Computed values

DFT (r2SCAN) predicts that a Zn atom (neighbours O at 1.94, 1.98 and 2.16 Å; H at 1.60 Å; nearest metal Zn at 2.86 Å; 1.6 Å from the defect) at an O vacancy with one H 2.8 Å away (charge -1; as H on metal; the missing O was bonded to 2 Ga and 2 Zn; the metals nearest to the vacant site are Ga at 1.5 Å, Ga at 1.6 Å, Zn at 2.5 Å, Zn at 2.8 Å and Ga at 3.6 Å) in amorphous InGaZnO<sub>4</sub> with a low mass density of 5.24 g cm⁻³ (remark: not checked against measurements; a learned potential made the glass; metals trap two of the electrons, and in HSE06 such forms are almost never as stable as charge +1; without the cell's charged background, about 0.2 eV higher per unit of positive charge; with the core hole its sign may differ) has an initial-state Zn 1s core-level shift (CLS) from the mean Zn binding energy in the defect-free film of -0.06 eV and an initial-state chemical shift of the Zn 1s XPS binding energy from the same atom's defect-free value of -0.09 eV.
DFT (r2SCAN) predicts that a Zn atom (bonded to 4 O; to 5 O without the defect; 3.57 Å from the defect) at interstitial H (charge -1; as H on metal; nearest metals Zn at 1.7 Å, Zn at 1.8 Å, Zn at 2.2 Å, Zn at 2.7 Å and Zn at 2.7 Å) in amorphous In-Zn-O with In:Zn = 1:5 (remark: not checked against measurements; a learned potential made the glass; usually not the lowest form at this charge; without the cell's charged background, about 0.2 eV higher per unit of positive charge; with the core hole its sign may differ) has an initial-state Zn 1s core-level shift (CLS) from the mean Zn binding energy in the defect-free film of -0.16 eV and an initial-state chemical shift of the Zn 1s XPS binding energy from the same atom's defect-free value of -0.14 eV.
DFT (r2SCAN) predicts that a Zn atom (bonded to 3 O; to 4 O without the defect; 1.91 Å from the defect) at an O vacancy (charge 0; the missing O was bonded to 1 In, 1 Ga and 1 Zn; nearest metals Ga at 1.7 Å, In at 1.8 Å, Zn at 1.9 Å, Ga at 3.7 Å and In at 4.0 Å) in amorphous In-Ga-Zn-O (In:Ga:Zn = 1:2:1) (remark: not checked against measurements; a learned potential made the glass; with the core hole its sign may differ) has an initial-state Zn 1s core-level shift (CLS) from the mean Zn binding energy in the defect-free film of 0.58 eV and an initial-state chemical shift of the Zn 1s XPS binding energy from the same atom's defect-free value of 0.91 eV.
DFT (r2SCAN) gives a Zn atom (neighbours O at 1.87, 1.90, 1.97 and 2.29 Å; nearest metal Ga at 2.91 Å) in amorphous In-Ga-Zn-O (In:Ga:Zn = 1:3:6) (quenched sample no. 5, free of defects) (remark: not checked against measurements; a learned potential made the glass) an initial-state Zn 1s core-level shift (CLS) from the mean Zn binding energy in the defect-free film of 0.48 eV.